Computed values

## Ti$_3$Mo$_3$Ge$_2$Si in P$\bar{6}$2m, no. 189
r²SCAN results
compression modulus: 185 GPa

## Na$_3$Ca$_2$OsO$_6$ in C2/m, no. 12
r²SCAN results
single-crystal elastic constant C46: -6.7 GPa

## CeBiSe$_2$F$_2$ in R$\bar{3}$m, no. 166
r²SCAN results
closest Ce–F contact distance: 2.45 Å
closest Bi–Se contact distance: 2.93 Å

## Y$_6$IrO$_{12}$ in R$\bar{3}$, no. 148
r2SCAN shifted to the HSE06 gap results
n$_{⊥c}$ (λ = 589 nm): 2.42
index of refraction for c-polarized light (589 nm): 2.43

## SrAg$_4$Al$_9$ in I4/mcm, no. 140
r²SCAN results
average net Bader charge per Sr atom: 1.42 e
average net Bader charge per Ag atom: -1.45 e
average net Bader charge per Al atom: 0.49 e

## Ag$_3$Mg$_4$Mo$_6$O$_{24}$ in P$\bar{1}$, no. 2
r²SCAN results
4d-projected local density of states at the Fermi level per eV per silver atom: 1.47
4d-projected local density of states at the Fermi level per eV per molybdenum atom: 0.063
2p-projected local density of states at the Fermi level per eV per oxygen atom: 0.14

## RbEuMnO$_3$ in Cmcm, no. 63
r2SCAN+U results
4p orbital population per Rb atom (occupied states): 5.9
centroid of the occupied Rb 4p PDOS (E$_{VBM}$ = 0): -11.55 eV
5d orbital population per Eu atom (occupied states): 1.2
centroid of the occupied Eu 5d PDOS (E$_{VBM}$ = 0): -3.59 eV
4f orbital population per Eu atom (occupied states): 6.4
centroid of the occupied Eu 4f PDOS (E$_{VBM}$ = 0): -1.02 eV

## Na$_3$PuSb$_2$Te$_6$ in C2/m, no. 12
r2SCAN+rVV10 results
average Bader volume of Na: 10.2 Å³
average Bader volume of Pu: 23.5 Å³
average Bader volume of Sb: 24.9 Å³
average Bader volume of Te: 45.9 Å³

## Cs2CdP2O7 in Pnma
r²SCAN results
average electron effective mass: 0.54 m0

## NiRuGe$_2$ in Pmc2$_1$, no. 26
r²SCAN results
interband contribution to ε$_2$ at 3 eV: 17
interband contribution to ε$_2$ at 5 eV: 13

## LiHfON in P4/mmm
r²SCAN results
spin-orbit-corrected cohesive energy E$_{coh}$: 6.16 eV/atom

## Zr$_2$CoNi$_6$ in C2/m, no. 12
r²SCAN results
single-crystal elastic constant C46: 16.9 GPa

## PtAuZn$_2$ in Cmmm, no. 65
r²SCAN results
average Bader volume of Pt: 19.1 Å³
average Bader volume of Au: 18.6 Å³
average Bader volume of Zn: 10.8 Å³

## ZrCo$_4$Zn$_8$ in I4/mmm, no. 139
r²SCAN results
interband contribution to ε$_2$ at 0.5 eV: 70
interband contribution to ε$_2$ at 0.75 eV: 50
interband contribution to ε$_2$ at 1 eV: 39
interband contribution to ε$_2$ at 1.25 eV: 28
interband contribution to ε$_2$ at 1.5 eV: 24
interband contribution to ε$_2$ at 2 eV: 19

## BaCoFeCmO$_6$ in Cm, no. 8
r2SCAN+U results
magnetic moment on the cobalt atom: -1.92 Bohr magnetons
magnetic moment on the iron atom: -3.57 Bohr magnetons
Cm magnetic moment: 6.58 Bohr magnetons

## Mg2Pd5Bi in I4/mmm
r²SCAN results
4d orbital population per Pd atom (occupied states): 9.5
band center ε_4d − E$_F$ of occupied Pd states: -2.82 eV
6s orbital population per Bi atom (occupied states): 1.8
band center ε_6s − E$_F$ of occupied Bi states: -11.12 eV
6p orbital population per Bi atom (occupied states): 3.1
band center ε_6p − E$_F$ of occupied Bi states: -4.13 eV

## Sn$_6$NbOF$_{15}$ in Cc, no. 9
r²SCAN results
size of the O NMR quadrupolar coupling C$_Q$: 1.71 MHz
maximum oxygen nuclear quadrupole resonance (NQR) frequency: 0.465 MHz

## Np2O5 in P2/c
r2SCAN+U results
opposite-spin valence band edge below the VBM: 1.05 eV
energy separation between the spin-up and spin-down conduction band minima: 0.55 eV

## Al₂BiS₄ in P4/nnc
r²SCAN results
average electron effective mass: 2.80 m0

## TiCo$_6$Zn$_5$ in P2/m, no. 10
r²SCAN results
3d orbital population per Ti atom (occupied states): 3.1
band center ε_3d − E$_F$ of occupied Ti states: -2.21 eV
3d orbital population per Co atom (occupied states): 8.0
band center ε_3d − E$_F$ of occupied Co states: -2.18 eV
3d orbital population per Zn atom (occupied states): 10
band center ε_3d − E$_F$ of occupied Zn states: -7.40 eV

## AlVTe$_2$O$_8$ in P2$_1$/c, no. 14
r2SCAN + SOC results
spin-splitting energy ΔE (VB): 0.00 meV
valence-band linear Rashba/Dresselhaus spin-splitting coefficient: 0.00 eV Å
energy separation of the spin-split conduction bands: 0.00 meV
spin-splitting coefficient α$_{CB}$: 0.00 eV Å

## ordered FeSe$_{0.5}$S$_{0.5}$ in P4mm, no. 99
r2SCAN+rVV10 results
density of states effective mass for electrons: 3.4 m0
effective conduction band density of states (300 K): 1.6e+20 cm⁻³
energy distance to the next-lowest conduction band with the same spin orientation: 0.16 eV
m$_h$*: 2.1 m0
hole density-of-states effective mass: 4.6 m0
hole effective density of states (Nv) at 300 K: 2.5e+20 cm⁻³

## lanthanum nickel carbide (LaNiC$_2$) in Cc, no. 9
r²SCAN results
average interband dielectric loss factor ε″ over the 800–2500 nm band: 17

## Mg$_{17}$Zn$_{11}$Si in Cm, no. 8
r²SCAN results
3d-projected local density of states at the Fermi level per eV per zinc atom: 0.007
3p-projected local density of states at the Fermi level per eV per silicon atom: 0.35

## MgAgAu$_2$Zn$_2$ in P$\bar{3}$m1, no. 164
r²SCAN results
real relative permittivity (n² − k²) at 633 nm: -24
ε″(633 nm): 10

## Cs$_6$NbP$_4$ in P6$_3$mc, no. 186
r2SCAN+rVV10 results
closest Nb–P contact distance: 2.38 Å
closest Cs–P contact distance: 3.51 Å

## Au$_4$SiBi in Cmcm, no. 63
r²SCAN results
average net Bader charge per Au atom: -0.45 e
average net Bader charge per Si atom: 1.04 e
average net Bader charge per Bi atom: 0.76 e

## RbNaYCl$_5$ in C2/c, no. 15
HSE results
calculated electronic band gap: 6.26 eV

## Cs3K2TcO6 in C2/m
r²SCAN results
density of states effective mass for electrons: 1.9 m0
effective conduction band density of states (300 K): 6.6e+19 cm⁻³
energy distance from the lowest conduction band to the next: 0.18 eV
m$_h$*: 6.0 m0
hole density-of-states effective mass: 16 m0
hole effective density of states (Nv) at 300 K: 1.7e+21 cm⁻³

## Y$_5$MgSe$_6$ in C2/m, no. 12
r²SCAN results
average Bader volume of Y: 16.3 Å³
average Bader volume of Mg: 6.1 Å³
average Bader volume of Se: 32.2 Å³

## ordered Cs$_{0.5}$Na$_{0.5}$H in P4/nmm, no. 129
r2SCAN shifted to the HSE06 gap results
static index of refraction (electronic only): 1.69
optical permittivity ε$_{opt}$: 2.84
refractive index at 589 nm: 1.74
optical birefringence (λ → ∞): 0.014
optical birefringence at 589 nm: 0.018
Abbe no.: 18

## C14H24CuN2O10S4 in P-1
r2SCAN+rVV10 results
electron mass parallel to the b-axis: 34 m0